2H-molybdenum(IV) sulfide (space group P63/mmc), substitutional Ag impurity at the Mo site (AgMo)
functional: r2SCAN+rVV10
silver Bader net charge at a total defect charge of +1: 0.47 e
silver Bader net charge at a total defect charge of 0: 0.48 e
silver Bader net charge at a total defect charge of -1: 0.47 e
silver Bader net charge at a total defect charge of -2: 0.41 e